First-principles data

When lithium on the palladium site (Li_{Pd}) (4-fold site) in Sc-Pd-Ga compound ScPd7Ga2 (I4/mmm, #139) (7.14% Li doping) is calculated with HSE06, the electronic density of states near the Fermi level (within about 0.4 eV) is 0.204 states/eV per atom.

We ran PBEsol on the vanadium silver sulfide V4AgS8 (I-4m2, #119) and found that its electronic density of states near the Fermi level (within about 0.4 eV) is 0.870 states/eV per atom, its G_Hill is 18.57 GPa, its polycrystalline Young's modulus (Hill) is 51.95 GPa, its C11 is 99.60 GPa, its C12 is 78.46 GPa and its C44 is 27.08 GPa.

When AgAu5Ge2 (Amm2) is calculated with r²SCAN, the electronic density of states near the Fermi level (within about 0.4 eV) is 0.302 states/eV per atom.

We ran HSE06 on palladium on the ruthenium site (Pd_{Ru}) in calcium ruthenium iridium silicide Ca2RuIr3Si4 (P-4m2, #115) (1-in-4 replacement) and found that its electronic density of states near the Fermi level (within about 0.4 eV) is 0.335 states/eV per atom.

When the Zr-Zn-Ga compound Zr4ZnGa (I422, #97) is calculated with PBEsol, the electronic density of states near the Fermi level (within about 0.4 eV) is 0.983 states/eV per atom.

When Mn4AlGe (Pmc21) is calculated with rev-vdW-DF2 (remark: doubtful: the cells may differ in a second way, such as a distortion that only some of them made, so their differences needn't come from the stated change), the electronic density of states near the Fermi level (within about 0.4 eV) is 1.030 states/eV per atom, the spin polarization around the Fermi energy is -9.78 % and the maximum local spin moment is 2.492 μ_B.

When a neutral gallium-site vacancy (V_{Ga}) in ordered MgIn0.5Ga0.5 (P4/mmm, #123) (32-atom host supercell) is calculated with rVV10, the electronic density of states near the Fermi level (within about 0.4 eV) is 0.413 states/eV per atom.

We ran PBEsol on the zirconium tungsten chromium nitride ZrW2CrN2 (P4mm, #99) (remark: doubtful) and found that its electronic density of states near the Fermi level (within about 0.4 eV) is 0.352 states/eV per atom.

When zinc on the tin site (Zn_{Sn}) in Ti4C2GeSn (P-6m2, #187) (1-in-4 replacement) is calculated with PBEsol, the electronic density of states near the Fermi level (within about 0.4 eV) is 0.402 states/eV per atom.

When antimony on the copper site (Sb_{Cu}) in tetra-auricupride (AuCu) (1-in-16 replacement) is calculated with HISS, the electronic density of states near the Fermi level (within about 0.4 eV) is 0.212 states/eV per atom.

When neutral nitrogen at an interstitial site (N_{i}) in calcium tungsten boride CaW2B6 (Immm, #71) (27-atom host supercell) is calculated with rev-vdW-DF2, the electronic density of states near the Fermi level (within about 0.4 eV) is 0.266 states/eV per atom.

When Bi substituting for Sn (4-fold site) in Ca2Rh4GaSn3 (C222) (1 in 9) is calculated with PBEsol, the electronic density of states near the Fermi level (within about 0.4 eV) is 0.498 states/eV per atom.